First-principles data

Crystal & Symmetry & Case & lab value & Theory & Remark & Result \\
\hline
TaWS$_{2}$Se$_{2}$ & P3m1 & +1% equibiaxial strain in (0001) & - & LDA & - & DOS within ~0.4 eV of E$_{F}$ 0.348 states/eV per atom \\
ZrNbN$_{2}$ & R$\bar{3}$m & - & - & PBE & - & DOS within ~0.4 eV of E$_{F}$ 0.367 states/eV per atom \\
Ba$_{3}$Sn$_{2}$Te$_{7}$ & I4/mmm & at 1 gigapascals & - & PBEsol & doubtful & DOS within ~0.4 eV of E$_{F}$ 0.339 states/eV per atom \\
W2MoN3 & R3 & +1.6% biaxial strain in the (0001) plane, other dimensions held & - & PBE & - & DOS within ~0.4 eV of E$_{F}$ 0.689 states/eV per atom \\
Ba$_{2}$SrRu$_{3}$O$_{9}$ & P4/mmm & - & - & PBEsol & - & DOS within ~0.4 eV of E$_{F}$ 0.638 states/eV per atom; electron spin polarization in an energy window around E$_{F}$ -0.06 %; max. atomic spin moment m$_{s}$ 1.142 μ_B \\
TaV4WC6 & P-6 & +1.6% biaxial strain in the (0001) plane & - & PBEsol & - & DOS within ~0.4 eV of E$_{F}$ 0.860 states/eV per atom; strain-induced change in total energy 9.149 meV per atom; ⟨σ$_{∥}$⟩ (tension positive) 9.543 GPa \\
NbTiN$_{2}$ & P$\bar{6}$ & using the NbRuN$_{2}$ cell parameters & - & PBEsol & - & DOS within ~0.4 eV of E$_{F}$ 0.417 states/eV per atom \\
La2Pd4Ga3Al3 & P6/mmm & +1% biaxial strain in the (10-10) plane & - & PBEsol & - & DOS within ~0.4 eV of E$_{F}$ 0.434 states/eV per atom; strain-induced change in total energy 2.209 meV per atom; ⟨σ$_{∥}$⟩ (tension positive) 2.008 GPa \\
hematite (ferric oxide) & - & NM calculation & - & r2SCAN & doubtful & DOS within ~0.4 eV of E$_{F}$ 1.256 states/eV per atom; total energy with respect to the ferromagnetically initialised solution 780.5 meV per Fe atom \\
Re4S3Se2Te3 & P3m1 & - & - & LDA (VWN) & - & DOS within ~0.4 eV of E$_{F}$ 0.763 states/eV per atom \\
FeGe2 & Fmmm & - & FeGe2 (I4/mcm): ordered moment = 1 μB (for Fe, 4.2 K, approximate) & PBE & - & DOS within ~0.4 eV of E$_{F}$ 0.464 states/eV per atom; max. atomic spin moment m$_{s}$ 1.453 μ_B \\
Mo$_{3}$Nb$_{3}$CN$_{5}$ & P4mm & using the Ta$_{3}$Nb$_{3}$CN$_{5}$ cell parameters & - & AM05 & - & DOS within ~0.4 eV of E$_{F}$ 0.466 states/eV per atom \\
cubic titanium trifluoride & - & - & - & WC & - & DOS within ~0.4 eV of E$_{F}$ 0.523 states/eV per atom; electron spin polarization in an energy window around E$_{F}$ 96.74 %; max. atomic spin moment m$_{s}$ 0.915 μ_B \\
TaNbC2 & P3m1 & on the lattice of TaNbN2 & - & PBEsol & - & DOS within ~0.4 eV of E$_{F}$ 0.472 states/eV per atom \\
Ge$_{2}$Si$_{5}$C$_{5}$ & P3m1 & at 2 gigapascals & - & SCAN & - & DOS within ~0.4 eV of E$_{F}$ 0.201 states/eV per atom \\
HfZrNb$_{2}$O$_{8}$ & Pmm2 & +2.25% equibiaxial strain in (001) & - & r2SCAN & doubtful: the average over energy may be far from the value at the Fermi level itself, and can even change the other way & DOS within ~0.4 eV of E$_{F}$ 0.495 states/eV per atom \\